r²SCAN run on LuGaN2 (Pna21), (210) surface finished: surface energy γ = 1.58 J/m^2
r2SCAN+U run on CrGeSbO6 (P42nm), (110) surface finished: surface energy γ = 1.37 J/m^2
r²SCAN run on Rh3B (Pnma), (101) surface finished: surface energy γ = 2.26 J/m^2
r²SCAN run on BaZnPF (P4/nmm), (100) surface finished: surface energy γ = 0.68 J/m^2
r²SCAN run on scheelite-type hafnium germanate, (001) surface finished: surface energy γ = 1.19 J/m^2
r²SCAN run on RhGa15Ge4Sb8Te4 (Cm), (010) surface finished: surface energy γ = 0.59 J/m^2
r²SCAN run on SrTi7Al24 (P4/mmm), (111) surface finished: surface energy γ = 1.29 J/m^2
r²SCAN run on Zn2TeSe (R3m), (11-20) surface finished: surface energy γ = 0.30 J/m^2